{"formula": "Ba2Al2P2O", "sg": "I4/mmm", "xc": "r2SCAN meta-GGA", "a [Å]": 3.978, "unit-cell parameter c [Å]": 21.28, "theoretical density [g/cm3]": 4.010, "average nearest-neighbour interatomic distance [Å]": 2.495, "mean O–neighbor distance (4 nearest neighbors) [Å]": 1.989}
{"formula": "NpPd2Ge2", "sg": "I4/mmm", "xc": "DFT-LDA", "formation enthalpy [eV per atom]": -0.32}